gaseous WF(NH2), name: amidofluorotungsten by r2SCAN-D4//ωB97X-D3(BJ) (remark: not checked against measurements) => vertical detachment energy (VDE) of the anion 0.88 eV
gas-phase dissociative ionization e⁻ + InCl2(NMe2) → InCl2 + NMe2⁺ + 2 e⁻ by r2SCAN-D4//ωB97X-D3(BJ) (remark: not checked against measurements; a ground state's spin is unsure; the ion is taken intact, though it has a lower isomer) => thermodynamic energy threshold E_thr at 0 K 10.69 eV
B3-type GaN with Er at 41.7% cation-site occupancy, no applied stress, one SQS realization with cell contents Ga28Er20N48 by DFT (PBEsol) (remark: not checked against measurements) => lattice constant a 4.779 Å
t-phase Hf0.5Zr0.5O2 (P42/nmc) doped with 6.25% Nb (cation-site basis) and 3.12% N (anion-site basis), no applied stress, one SQS realization with cell contents Hf15Zr15Nb2O62N2 by r2SCAN+rVV10 (remark: not checked against measurements) => shortest edge length of the pseudo-cubic unit cell 5.064 Å, second-longest pseudocubic lattice parameter 5.065 Å, max(apc, bpc, cpc) 5.201 Å
GaSb (F-43m), interstitial He at the antiphase boundary on (110), charge 0 by r2SCAN (VASP) (remark: not checked against measurements) => minimum segregation energy over the fault sites (E_seg < 0 when bound) 0.037 eV, ΔE_seg (most favorable site near the fault, negative = segregation favored) -0.003 eV
In and La co-doped wurtzite AlN (12.5% and 12.5% of cation sites, respectively), cell and ions relaxed to zero stress, one Al36In6La6N48 SQS cell, single ferroelectric domain by DFT (PBEsol) (remark: not checked against measurements) => piezoelectric coefficient e33 1.61 C/m2, piezoelectric coefficient e31 -0.65 C/m2, piezoelectric coefficient e15 -0.55 C/m2, effective e31 of a clamped film -1.26 C/m2
niobium arsenide (NbAs) (I41md, no. 109), freestanding (112) thin film (t = 0.45 nm), Nb-terminated upper face, dissimilar lower face, 4 atomic layers, I ∥ [11-1] at 300 K by RPBE on rescaled r2SCAN geometries (remark: not checked against measurements) => Sharvin conductance per unit width with EF shifted by -0.2 eV 3.04 G₀/nm, Sharvin conductance per unit width with EF shifted by -0.1 eV 1.28 G₀/nm, Sharvin conductance per unit width with EF shifted by +0.1 eV 0.926 G₀/nm, Sharvin conductance per unit width with EF shifted by +0.2 eV 1.97 G₀/nm
α-cristobalite SiO2(101) with OSiMe3 and OH coverages of 2.4 and 2.4 nm⁻², C atom (in a molecule with no bond to the surface; bonded to H, N and C; one of 2 alike) of intact adsorbed pyridine, adsorption density 0.61 nm⁻² by r2SCAN ΔSCF on r2SCAN+rVV10 geometries (remark: not checked against measurements; one of several forms of this termination) => core-level C 1s binding-energy shift (relative to C bonded to H, N and C in gaseous pyridine) -0.42 eV, initial-state part of the C 1s shift (relative to C bonded to H, N and C in gaseous pyridine) 0.52 eV, final-state (screening) part of the C 1s shift (relative to C bonded to H, N and C in gaseous pyridine) -0.94 eV
3C-silicon carbide, complex of B substituting for C and P substituting for Si, most stable geometry for each charge state by DD-r2SCAN (remark: not checked against measurements) => charge-state transition level (+1/0) referenced to the VBM 0.34 eV, linear pressure coefficient of ε(+1/0) − E_VBM 1 meV/GPa, d[EC − ε(+1/0)]/dP -3 meV/GPa
bare Cu(111), reaction [C5H4N]* + Hf(MeCp)2Me(OMe) → Me* + [C5H4N]Hf(MeCp)2(OMe)* (Hf(MeCp)2Me(OMe) = methoxo(methyl)bis(methylcyclopentadienyl)hafnium) at a full inhibitor layer of pyridine (bound by pyridine → C5H4N* + ½ H2; 4.7 per nm²), less one molecule per cell,, 1.48 nm² cell, gas at 10 Pa by transition-state theory on rev-vdW-DF2//r2SCAN+rVV10 (remark: not checked against measurements; from a constrained structure, not a true saddle; the final products' energy is unknown; with estimated vibrations) => lg(r_net / s⁻¹) per site, competing pathways excluded, T = 150 °C -24.9, lg(r_net / s⁻¹) per site, competing pathways excluded, T = 250 °C -20.6, lg(r_net / s⁻¹) per site, competing pathways excluded, T = 350 °C -17.6
the gas-phase dissociative ionization e⁻ + SiCl(NH2)3 → Si(NH2)3 + Cl⁺ + 2 e⁻ by PBE0-D3(BJ)//ωB97X-D3(BJ) (remark: not checked against measurements) => thermodynamic energy threshold E_thr at 0 K 17.97 eV
ZrF4 bulk (C2/c), etch reaction ZrF4(s) + 2 H(Me2amd)(g) → ZrF2(Me2amd)2(g) + 2 HF(g) (Me2amd = N,N'-dimethylacetamidinate) by rev-vdW-DF2//r2SCAN+rVV10 (remark: only r2SCAN+rVV10 has a lab check's verdict) => overall reaction energy, normalized per atom removed 2.77 eV